[HSE06] TiSr2SiN4 (space group I-4): calculated smallest direct band-gap energy E_g,dir = 3.93 eV, calculated density = 4.42 g/cm3, formation energy with respect to competing phases = 114 meV atom⁻¹
[r²SCAN] AlSi2O5F (space group P1): calculated smallest direct band-gap energy E_g,dir = 6.60 eV
[HSE06] Cs3MgBr4Cl (space group I4/mcm): calculated smallest direct band-gap energy E_g,dir = 5.51 eV
[HSE06] KLuC2O6 (space group C2/c): calculated smallest direct band-gap energy E_g,dir = 6.49 eV
[HSE06] CdGa4As4S (space group R3m): calculated smallest direct band-gap energy E_g,dir = 1.24 eV
[HSE06] Li3N (space group P6/mmm): calculated smallest direct band-gap energy E_g,dir = 2.27 eV, calculated density = 1.35 g/cm3; vs expt.: density = 1.28 g/cm³
[HSE06] Cs4BSe2I3 (space group P4/mmm): calculated smallest direct band-gap energy E_g,dir = 4.12 eV
[HSE06] PdAgKBr6 (space group R3): calculated smallest direct band-gap energy E_g,dir = 1.25 eV